First-principles data

## cubic perovskite potassium trifluorozincate, neutral F self-interstitial (Fᵢ), 35-atom cell
DFT (PBEsol) results
net μ_spin per cell: 0.929 Bohr magnetons
largest local magnetic moment (spin contribution): 0.070 Bohr magnetons

## GeSiO4 [I-4], In substituting for Si, 1 in 5
DFT (PBE) results
remark: doubtful
ΔE_sub: 6.6 eV

## KInTe₂ [I4/mcm, no. 140]
PBE+D3(BJ) results
calculated band-gap energy: 0.9 eV

## In₂AlGaAs₃Sb [Pm, no. 6], neutral Sb-on-Al antisite defect (SbAl), 32-atom cell, from the pure elements
DFT (PBEsol) results
formation enthalpy: 1.9 eV

## SiGe [P3m1, no. 156], B-for-Si substitution (BSi) (site 1 of 3), 1 in 12
GFN1-xTB (tight binding) results
calculated largest gap near E_F: 0.210 eV
calculated E_gap (HOMO-LUMO): 0.000 eV
observed: Si0.5Ge0.5 (alloy, amorphous): optical gap 1.45 eV (film, hydrogenated a-Si,Ge:H, about 50 at.% Ge, glow discharge, Tauc plot)

## GeSi5 [P3m1], neutral Si vacancy (site 7 of 10), 36-atom cell, Ge-rich
DFT (PBE) results
formation enthalpy: 3.4 eV

## Y₃LuO₆ [Cm, no. 8]
DFT (PBEsol) results
polycrystalline longitudinal sound velocity: 5.653 km/s
polycrystalline transverse sound velocity: 2.669 km/s
Debye characteristic temperature from elastic data: 379.7 K

## GeSi₃C₃Sn [P3m1, no. 156], neutral Si vacancy defect (VSi) (site 2 of 3), 32-atom cell
DFT (PBEsol) results
largest displacement of a host atom: 0.395 Å